Hf4BN2 in Cmcm, #63 by AM05 => N(E) within ~0.4 eV of E_F 0.382 states/eV per atom
Sn4SeSTe2 in Pm by r²SCAN => polycrystalline transverse sound velocity 1.574 km s⁻¹, θ_D^el 165.8 K
Cr2CuAgSbS6 in C2 by M05-2X => net magnetization 0.5 Bohr magnetons per atom
NbW3Mo2 in P4/mmm, #123, (110) surface plane, 8.9 Å slab by HSE => N(E) within ~0.2 eV of E_F 0.514 states/eV per atom
WRh2 in I41/amd, #141 by PET-MAD-S 1.6 (machine-learned potential) => C44 171.6 GPa, Voigt-Reuss-Hill Poisson ratio ν_VRH 0.282, v_L (polycrystal) 5.385 km s⁻¹, polycrystalline transverse sound velocity 2.967 km s⁻¹, θ_D^el 405.8 K
Ba2InO4 in I4/mmm, #139, (001) surface plane, 13.1 Å slab by GGA-PBEsol => surface energy 0.5 J m⁻²
Sn5STe4 in R-3m, #166, (11-20) surface plane, 4.4 Å slab by GGA-PBEsol => nearest-neighbor distance averaged over all atoms 2.832 angstrom, film thickness t from the outermost nuclear positions 2.286 angstrom, minimum interatomic distance 2.618 angstrom
Fe3Ga2, (10-11) film, ≈8 Å thick, Fe → Mo substitution at the outermost Fe sites by r²SCAN => N(E) within ~0.2 eV of E_F 0.492 states/eV per atom, spin polarization P close to the Fermi level -46.17 %, maximum local spin moment 2.589 μB